Computed values

We ran LDA on the (010) surface of Co2La2Ge2N in C2/m (7.9 Å thick) and found that its density of states within about 0.2 eV of the Fermi level is 0.830 states/eV per atom.